Computed values

## InGaZnO4 quenched into the amorphous state at 270 K ps⁻¹, O atom (neighbours Ga at 1.86 Å (which has 5 O), Ga at 1.86 Å (3 O), Ga at 2.16 Å (5 O); 3.13 Å from the defect) at an O vacancy (charge 0; the missing O was bonded to 1 In and 2 Ga; nearest metals Ga at 1.4 Å, Ga at 1.5 Å, In at 2.3 Å, In at 3.3 Å and In at 3.7 Å)
HSE06 ΔSCF on r2SCAN geometries results
remark: not checked against measurements; a learned potential made the glass; includes a lasting rearrangement of the glass
O 1s core-level binding energy shift relative to the O average in the defect-free film: 0.18 eV

## MoF_ads + H_ads -> Mo_ads + HF_ads on Mo5Si3(110) (Si-terminated)
r2SCAN+rVV10//rev-vdW-DF2 results
remark: the same calculation in rev-vdW-DF2 missed its lab check; the saddle is only one stage's, and another may be higher; DFT didn't follow the whole path; the saddle is mainly another motion than the bond's breaking; the top lies below the separated reactants or products
E_TS − E_IS, with the reactants adsorbed separately as the initial state: 2.48 eV

## aqueous [AlF3(OH)]⁻, tetrahedral, singlet
ωB97M-V/SMD//B3LYP-D4 with no outer waters results
Al IAO atomic charge: 1.65 e
IAO atomic charge averaged over the F ligands: -0.68 e
net charge of the coordinated OH group in the intrinsic atomic orbital basis: -0.61 e
intrinsic atomic orbital (IAO) charge of the most positive hydrogen: 0.399 e

## rhodium metal, r2SCAN-optimized geometry
PBEsol + Boltzmann transport with a constant mean free path results
remark: not checked against measurements
transverse ordinary magnetoresistance Δρ/ρ_0 (three-axis mean, B × mean free path = 100 T·nm): 0.61 %
transverse ordinary magnetoresistance Δρ/ρ_0 (three-axis mean, B × mean free path = 1000 T·nm): 19 %
orbital Δρ/ρ (B ∥ I, three-axis average, Bℓ = 100 T nm): 0.32 %
orbital Δρ/ρ (B ∥ I, three-axis average, Bℓ = 1000 T nm): 8.7 %

## baddeleyite-type hafnia, migration of the Au interstitial, path: the lowest for long-range travel, charge +3
r²SCAN results
remark: a rival form or path lies close; not checked against measurements
E_m(ΔV/V_0 = -1.5%, hydrostatic strain): 3.932 eV
E_m(ΔV/V_0 = +1.5%, hydrostatic strain): 3.738 eV
activation energy for migration under -2% biaxial strain in the (001) plane: 3.903 eV
activation energy for migration under +2% biaxial strain in the (001) plane: 3.659 eV
diffusion barrier under uniaxial [100] loading, strain -1%: 3.742 eV
diffusion barrier under uniaxial [100] loading, strain +1%: 3.935 eV

## gaseous InBr3(SMe2), name: tribromo(dimethyl sulfide)indium
ωB97M-V//ωB97X-D3(BJ) results
remark: not checked against measurements
vertical ionization energy: 10.09 eV
EA (vertical): 0.31 eV
EA (adiabatic): 1.64 eV
anion vertical detachment energy: 2.70 eV

## surface reaction CCHCHCH(C)O_ads → CHCHC_ads + CCHO_ads over Ir(211)
rev-vdW-DF2 results
remark: this method missed its lab check
activation energy from the adsorbed reactant: 0.69 eV

## α-cristobalite SiO2(101) with 4.9 Q³ silanols/nm², S atom (bonded to O and Si of the surface) of adsorbed atomic S, coverage = 0.61/nm2
PBEsol ΔSCF on r2SCAN+rVV10 geometries results
remark: its lab check passed, but had no case like this; at best metastable, as a reacted form is lower; a bond of the surface opens
S 2p3/2 XPS peak position on a binding-energy scale zeroed at the adsorbate-free surface's vacuum level and calibrated with one measured line: 169.50 eV

## bare Si(100) p(2×2) surface with tilted dimers, C atom (bonded to 3 H and N; one of 8 alike) of intact adsorbed Ti(NMe2)4, coverage = 0.85/nm2
r2SCAN+rVV10 results
remark: partly dissociated, with a bond stretched by over 18%
d_min(C–H): 1.09 angstrom
d_max(C–H): 1.10 angstrom
r(C-N): 1.48 angstrom
height along the surface normal, measured from the adsorbate-free slab's topmost heavy atom: 1.5 angstrom

## thermal ALD of Ru on Ru(0001) from Ru(cymene)(chd), then O3, then H2, doses: 10 Pa for 2 s then 100 Pa for 10 s then 100 Pa for 10 s, with 5 s purges, chd: 1,3-cyclohexadiene, cymene: p-cymene
a mean-field microkinetic model on r2SCAN+rVV10//rev-vdW-DF2 (worse than guessing on published processes) results
remark: this model missed its lab check; the model has no sink for the precursor's carbon, so any that stays limits growth; self-limited growth
net Ru deposition per ALD cycle at 200 °C: 0.23 atoms/nm²
net Ru deposition per ALD cycle at 300 °C: 1.9 atoms/nm²
net Ru deposition per ALD cycle at 400 °C: 1.6 atoms/nm²

## a free-standing (101) film of 8 cation layers cut from polar orthorhombic (Pca21) Hf0.5Zr0.5O2, polar axis c, Hf and Zr in alternate planes, with 3 × (O replaced by 2 F) on each face per 37 Å² cell
r2SCAN+rVV10 results
remark: not checked against measurements
effective coordination number in cation layer 1, counted from the positively polarized surface: 5.3
effective coordination number in cation layer 2, counted from the positively polarized surface: 7.1
effective coordination number in cation layer 3, counted from the positively polarized surface: 6.7
effective coordination number in cation layer 4, counted from the positively polarized surface: 6.3
effective coordination number in cation layer 5, counted from the positively polarized surface: 6.2
effective coordination number in cation layer 6, counted from the positively polarized surface: 6.7

## amorphous gallium-zinc oxide (1:2 Ga:Zn), Zn atom (bonded to 4 O; 2.98 Å from the defect) at an O vacancy holding one H (charge +1; as H on metal; the missing O was bonded to 4 Zn; nearest metals Zn at 1.8 Å, Zn at 2.0 Å, Zn at 2.5 Å, Zn at 3.0 Å and Ga at 3.0 Å)
r²SCAN results
remark: not checked against measurements; a learned potential made the glass; without the cell's charged background, about 0.2 eV higher per unit of positive charge; with the core hole its sign may differ
Zn 1s binding energy shift in the initial-state approximation, relative to the Zn mean in the pristine film: 0.23 eV
Zn 1s binding energy shift without final-state effects, relative to the same atom in the absence of the defect: 0.02 eV